First-principles data

When the band of the umbrella of CH3 bonded to C (mixed with the wag of CH2 bonded to C and O; 2 modes per cell) at the reacting site after the step O-H* + SiMe3(OEt) → O-SiMe2(OEt)* + CH4 on alpha-cristobalite SiO₂ (101) surface carrying 4.9 × 10¹⁴ single silanols/cm² (1.6 nm² supercell) is calculated with r2SCAN+rVV10 (remark: the product may have lower forms), the contribution of the assigned motion to the band is 49 %.